Simulation summary

The (11-20) face of MnPtAl in P63/mmc (4.3 Å thick) was studied in PBEsol, where its DOS near EF (about ±0.2 eV) equals 0.917 states/eV per atom, its spin polarisation near the Fermi level equals -45.44 % and its largest local spin magnetic moment μ_spin equals 3.563 μB.